Simulation summary

Al5Sb3Se3 (space group Pmm2, orthorhombic) was studied in LDA, where its formation energy equals -0.40 eV/atom.
Within r2SCAN, LuMn2Sb2 (space group P-3m1, trigonal) is found to have a formation energy of -0.49 eV/atom.
NaInH4 (space group Cmcm, orthorhombic) was studied in PBEsol+SOC (remark: doubtful: it includes the strain energy of another functional's geometry), where its formation energy equals 0.02 eV/atom.
Within r2SCAN, Zr2InN (space group R3m, rhombohedral) is found to have a formation energy of -1.21 eV/atom.
C15 TaV2 was studied in TPSS, where its formation energy equals -0.11 eV/atom.
β-zinc pyrophosphate (space group C2/m, monoclinic) was studied in SCAN (remark: doubtful: it includes the strain energy of another functional's geometry), where its formation energy equals -2.25 eV/atom. Measurements on Zn2P2O7 (C2/c) find a formation enthalpy of -600 kcal/mol (single crystal, 298.15 K).
TaMoIr2 (space group I-4m2, tetragonal) was studied in MS-B86bl, where its formation energy equals -0.35 eV/atom.
Within PET-MAD-S 1.6+D3(BJ) (machine-learned potential), MgGePAs (space group I212121, orthorhombic) is found to have a formation energy of -0.37 eV/atom.
Within SCAN, HfZrMoNi (space group P4mm, tetragonal) (remark: doubtful: it includes the strain energy of another functional's geometry) is found to have a formation energy of -0.26 eV/atom.
Rb2MgGeTe4 (space group I-42m, tetragonal) was studied in PET-OMAD-S (machine-learned potential), where its formation energy equals -0.68 eV/atom.
Ga3GeSe2 (space group Immm) was studied in HSE06, where its formation energy equals -0.21 eV/atom.
Zr3Pd (space group Pm-3n, cubic) was studied in PET-OMat-S (machine-learned potential), where its formation energy equals -0.30 eV/atom.
Within HSE06, LiSnAs (space group P3m1, trigonal) (remark: doubtful: it includes the strain energy of another functional's geometry) is found to have a formation energy of -0.35 eV/atom.
Within HSE06, Y2CuO2 (space group I4/mmm, tetragonal) is found to have a formation energy of -2.46 eV/atom.
Within LDA, Ba2CaAl2As4 (space group C2/m) is found to have a formation energy of -1.00 eV/atom.
Within r2SCAN, In2P2S2TeSe5 (space group P1, triclinic) is found to have a formation energy of -0.36 eV/atom.